DFT results

Task: estimate the r2SCAN-D4//ωB97X-D3(BJ) result for the gas-phase ion-pair formation e⁻ + V(iPr)Cl3 → V(iPr)Cl2⁺ + Cl⁻ + e⁻ (remark: not checked against measurements).
Answer: thermochemical threshold energy at 0 K 7.82 eV

Task: estimate the PBE0-D3(BJ) on r2SCAN+rVV10 geometries result for the reaction Si-C + NH3 → Si-NH2 + H-C of one molecule with one Si-C bond in SiOCN glass (H atomic fraction 11%, model stoichiometry Si₄₀O₄₀N₁₈C₁₀H₁₄) (at one 1.89 Å bond picked for a low transition state, with the attacked Si bonded to 2 O, 1 N and 1 C, and the leaving C to 2 H and 2 Si at angles of 101°, 111° and 118° to the bond) (remark: the same calculation in r2SCAN+rVV10 missed its lab check on reaction energies; the glass is a bond-switching model).
Answer: reaction energy (from the free gas and the empty glass, negative if favourable) -1.02 eV

Q: What does PBEsol give for H atom adsorption on the (100) surface of Cu (Fm3̄m) (unreconstructed vicinal (9 1̄ 1) surface, steps along [011], terrace width 11.4 Å, one H per 7.6 Å of step length, H at a step site, bound to 1 step-edge and 2 step-foot Cu atoms) (remark: converged only to about 0.04 eV)?
A: The change in the work function from the clean surface's is 0.03 eV.

Q: What does r2SCAN+rVV10 give for the reaction B-N + H2 → B-H + H-N of one molecule with one B-N bond in amorphous SiBCN with 8% H (modelled as Si28B24N54C8H10) (at one 1.4 Å bond picked as typical, with the attacked B bonded to 2 N and 1 C, and the leaving N to 1 H, 1 B and 1 Si at angles of 120° and 123° to the bond, with the molecule beside it, before it reacts) (remark: the glass is a bond-switching model)?
A: The distance from the attacked B to the leaving N is 1.40 Å, the distance from the attacked B to the molecule's attacking H is 3.41 Å, the distance from the molecule's attacking H to the transferred H is 0.75 Å and the distance from the leaving N to the transferred H is 2.69 Å.